[HSE06 on r2SCAN geometries] rutile GeO2 (P42/mnm) doped with Cl on 3.12% of the O sites (2.2×10²¹ cm⁻³), periodically repeated neutral dopants, lattice constants fixed at the undoped r2SCAN values, no SOC (remark: this method missed its lab check): optical effective mass along the c axis (undoped host, rigid bands, same electron concentration) = 0.464 m_0, basal-plane (⊥ c) electron conductivity mass of the pristine host under equivalent rigid-band n-type doping = 0.572 m_0
[LAK on r2SCAN geometries] R3m InGaZnO4 with Hf substituted for 4% of the Zn atoms (4.9×10²⁰ cm⁻³), gallium and zinc occupying different crystal layers, neutral dopant superlattice, r2SCAN cell parameters of the undoped host, SOC excluded (remark: the same calculation in HSE06 missed its lab check): optical effective mass along the c axis (undoped host, rigid bands, same electron concentration) = 0.426 m_0, basal-plane (⊥ c) electron conductivity mass of the pristine host under equivalent rigid-band n-type doping = 0.412 m_0
[DFT-r2SCAN] heavily F-doped α-Ga2O3 (R-3c), [F] = 6.5×10²⁰ cm⁻³ (1.04% of O sites), periodically repeated neutral dopants, lattice constants fixed at the undoped r2SCAN values, no SOC (remark: the same calculation in HSE06 missed its lab check): optical effective mass along the c axis (undoped host, rigid bands, same electron concentration) = 0.385 m_0, basal-plane (⊥ c) electron conductivity mass of the pristine host under equivalent rigid-band n-type doping = 0.368 m_0
[TASK on r2SCAN+rVV10 geometries] HfS2 (P-3m1) with P on 5.56% of the S sites (1.7×10²¹ cm⁻³), bulk layered compound, periodic impurities in the neutral charge state, lattice vectors from r2SCAN+rVV10 before doping, SOC off (remark: the same calculation in HSE06 missed its lab check): optical effective mass along c of the undoped host in the rigid-band approximation at the same hole concentration = 0.657 m_0, m_opt,⊥c of the pristine host under rigid-band hole doping to the same carrier concentration = 1.23 m_0
[r2SCAN on r2SCAN+rVV10 geometries] 2H-MoSe2 (P63/mmc) with Cl on 6.25% of the Se sites (2.0×10²¹ cm⁻³), bulk layered crystal, periodic array of neutral dopants, at the undoped r2SCAN+rVV10 lattice, site symmetry 3m, no spin-orbit coupling (remark: the same calculation in HSE06 missed its lab check; another form is close in energy, and other methods may prefer it): optical effective mass along the c axis (undoped host, rigid bands, same electron concentration) = 0.777 m_0, basal-plane (⊥ c) electron conductivity mass of the pristine host under equivalent rigid-band n-type doping = 0.782 m_0